Computed values

strontium metaborate (space group No. 14) by r2SCAN+rVV10 -> net magnetic moment μ 0.0 μB per atom
CsBaZr2O6 (space group Fm-3m) by DFT-r2SCAN -> ρ 5.94 g/cc, E_compound − E_competing phases 139 meV per atom, atomization energy per atom 6.14 eV per atom, DOS at E_F 0.53 per eV per atom
Sn2Sc2Mg2O9 (space group No. 158) by DFT-HSE06 -> mean atomic volume 11 Å³ per atom
SnIn3Au2 (space group No. 224) by DFT-r2SCAN -> G 22 GPa, Young's modulus of elasticity 60 GPa
Al6GaSb7 (space group No. 173) by r2SCAN+rVV10 -> G 32 GPa, Young's modulus of elasticity 81 GPa
Ca8Ga12O27 (space group No. 160), (11-23) face by DFT-r2SCAN (remark: perhaps lowered by a distortion) -> surface energy σ 1.2 J/m²
GaAg7Pt10B2 (space group No. 8) by DFT-r2SCAN -> B_0 166 GPa
palladium dioxide (space group No. 62) by r2SCAN+rVV10 -> G 56 GPa, Young's modulus of elasticity 145 GPa